a 4-atom Sb cluster on bare TiC(100) (unreacted with the surface) was studied in DFT (PBEsol) (remark: the same calculation in r2SCAN+rVV10 missed its lab check), where its E(heaped or upright) − E(flat-lying) equals 1.39 eV. Within HSE06+D3(BJ)//r2SCAN+rVV10, Co_6 cluster supported on a MoTe2 monolayer (non-reacted adsorption configuration) (remark: the same calculation in r2SCAN+rVV10 missed its lab check; an atom lies within the surface; a larger cell may hold a lower, longer shape; rests on an intact structure that is metastable against reacting with the surface; the program warned about an electronic state; the flat form isn't level) is found to have an E(heaped or upright) − E(flat-lying) of 0.12 eV. Ag_n (n = 4) on O-precovered Mo(110) (½ ML O in threefold hollows, 2×1 periodicity) (non-reacted adsorption configuration) was studied in RPBE (remark: the same calculation in r2SCAN+rVV10 missed its lab check; a larger cell may hold a lower, longer shape), where its E(heaped or upright) − E(flat-lying) equals -0.42 eV. Within r2SCAN+rVV10, a 5-atom Zn cluster adsorbed on H-passivated Si(100)-2×1, one H bonded to every dimer atom (non-reacted adsorption configuration) (remark: this method missed its lab check) is found to have an E(heaped or upright) − E(flat-lying) of -0.17 eV. Within HSE06+D3(BJ)//r2SCAN+rVV10, a 6-atom Rh cluster on bare hexagonal La2O3(0001) (unreacted with the surface) (remark: the same calculation in r2SCAN+rVV10 missed its lab check) is found to have an E(heaped or upright) − E(flat-lying) of -0.85 eV. a 4-atom rhodium nucleus on the clean monoclinic ZrO2(-111) surface (non-reacted adsorption configuration) was studied in DFT (PBEsol) (remark: the same calculation in r2SCAN+rVV10 missed its lab check), where its E(heaped or upright) − E(flat-lying) equals -0.85 eV. a 6-atom In cluster on monolayer 1T-HfS2 (unreacted with the surface) was studied in DFT (PBEsol) (remark: the same calculation in r2SCAN+rVV10 missed its lab check; a larger cell may hold a lower, longer shape), where its E(heaped or upright) − E(flat-lying) equals 0.34 eV. Mg5 cluster adsorbed on clean TiN(100) (non-reacted adsorption configuration) was studied in DFT (PBEsol) (remark: the same calculation in r2SCAN+rVV10 missed its lab check; a larger cell may hold a lower, longer shape; the flat form may be barely stable, or a saddle), where its E(heaped or upright) − E(flat-lying) equals 0.35 eV. Re ad-cluster of 6 atoms on Cu(100) (non-reacted adsorption configuration) was studied in DFT (PBEsol) (remark: the same calculation in r2SCAN+rVV10 missed its lab check), where its E(heaped or upright) − E(flat-lying) equals 0.65 eV. Within DFT (PBEsol), a supported Al_4 cluster on NH2- and NH-covered β-Si3N4(10-10) (4.5 and 4.5 per nm², respectively) (non-reacted adsorption configuration) (remark: the same calculation in r2SCAN+rVV10 missed its lab check; may include a change of the surface itself) is found to have an E(heaped or upright) − E(flat-lying) of 0.37 eV. Within RPBE, Zn ad-cluster of 5 atoms on Ag(111) (non-reacted adsorption configuration) (remark: the same calculation in r2SCAN+rVV10 missed its lab check) is found to have an E(heaped or upright) − E(flat-lying) of 0.06 eV. Within r2SCAN+rVV10, Al_4/C54-TiSi2(001) (bare) (non-reacted adsorption configuration) (remark: this method missed its lab check; the thin slab distorts; the surface is metastable, as it has a lower form) is found to have an E(heaped or upright) − E(flat-lying) of 1.35 eV. Within r2SCAN+rVV10, W3 cluster adsorbed on clean IrO2(110) (non-reacted adsorption configuration) (remark: this method missed its lab check; may include a change of the surface itself; rests on an intact structure that is metastable against reacting with the surface; the thin slab distorts) is found to have an E(heaped or upright) − E(flat-lying) of 1.33 eV. Within HSE06+D3(BJ)//r2SCAN+rVV10, Cu6 cluster adsorbed on clean InP(110) (non-reacted adsorption configuration) (remark: the same calculation in r2SCAN+rVV10 missed its lab check; may include a change of the surface itself; an atom lies within the surface; the two forms lie at unlike depths, so it's no preference of shape; rests on an intact structure that is metastable against reacting with the surface; the flat form isn't level) is found to have an E(heaped or upright) − E(flat-lying) of 0.09 eV. Within r2SCAN+rVV10, In_4 cluster supported on a MoSe2 monolayer (non-reacted adsorption configuration) (remark: this method missed its lab check) is found to have an E(heaped or upright) − E(flat-lying) of 0.72 eV. a 6-atom Pd cluster on α-cristobalite SiO2(101) with 2.4 OSiMe3 and 2.4 OH per nm² (unreacted with the surface) was studied in HSE06+D3(BJ)//r2SCAN+rVV10 (remark: the same calculation in r2SCAN+rVV10 missed its lab check; may include a change of the surface itself; an atom lies within the surface; the flat form may be barely stable, or a saddle; the flat form isn't level), where its E(heaped or upright) − E(flat-lying) equals -3.24 eV.